DFT results

Q: What does LAK give for interstitial H in a stack of monoclinic HfO2(010) between W(110) electrodes with 5.6 more O per nm² (located in the electrode at a distance of 3.3 Å from interface #1, areal concentration 9.4×10¹³ cm⁻²) (remark: one site in one model)?
A: The Bader charge of the H atom is -0.66 e.